Computed values

Q: What does GGA-PBEsol give for HfO2 (No. 12)?
A: The CBM effective mass is 2.59 m_0.

Task: estimate the RPBE result for ordered AlTa0.5Nb0.5S4 (No. 5).
Answer: CBM effective mass 0.77 m_0

Q: What does GGA-PBEsol give for O4ScTa (No. 115) (at 10 GPa)?
A: The CBM effective mass is 0.62 m_0.

Q: What does r²SCAN give for MgO4ScY (No. 39)?
A: The CBM effective mass is 1.15 m_0.

Task: estimate the LDA result for ordered Mg0.25Cd0.5Zn0.25Te (No. 8) (-0.5% uniaxial deformation along [001]).
Answer: CBM effective mass 0.08 m_0

Task: estimate the mBJ result for MgNiO2 (No. 166).
Answer: CBM effective mass 2.40 m_0

Q: What does GGA-PBEsol give for Ba2NbO6Sc (No. 12) (constrained to the Ba2NdNbO6 lattice) (remark: doubtful)?
A: The CBM effective mass is 0.68 m_0.

Task: estimate the r²SCAN result for ordered Hg0.125Zn0.875Se0.125Te0.875 (No. 6) (ε = +2% along [001], all other strain components zero).
Answer: CBM effective mass 0.11 m_0

Task: estimate the GGA-PBEsol result for Al2N4ScY (No. 6).
Answer: CBM effective mass 0.28 m_0

Task: estimate the mBJ result for ordered Ta0.75Nb0.25NO (No. 8) ((001) plane strained biaxially by +3%, remaining dimensions unchanged).
Answer: CBM effective mass 1.44 m_0

Q: What does GGA-PBEsol give for GaAlAsP (Cm) (+3% uniaxial strain along [100])?
A: The CBM effective mass is 0.36 m_0.

Q: What does GGA-PBE give for ordered Sn0.75Si0.25O2 (No. 65) (biaxial ε_∥ = +3%, (100) plane)?
A: The CBM effective mass is 0.17 m_0.

Task: estimate the r²SCAN result for CdSnO3 (R32) (-3% biaxial strain in the (0001) plane).
Answer: CBM effective mass 0.20 m_0

Task: estimate the PBEsol+U result for CuNaO (No. 139) (biaxial ε_∥ = -3%, (100) plane).
Answer: CBM effective mass 0.62 m_0

Q: What does LAK give for wurtzite GaP (P63mc)?
A: The CBM effective mass is 0.21 m_0.
When GaP (zincblende, F-43m) is measured, the electron mass is 0.35 m_e.

Task: estimate the GFN1-xTB (tight binding) result for 2H-Se2W ((0001) plane strained biaxially by -3%, remaining dimensions unchanged).
Answer: CBM effective mass 0.41 m_0